{"compound": "Ga2Al", "space_group": "Cmmm", "method": "r2SCAN", "hyperbolic spectral bandwidth Δ(ħω) [eV]": 0.00, "average imaginary part of the interband relative permittivity (800–2500 nm)": 91}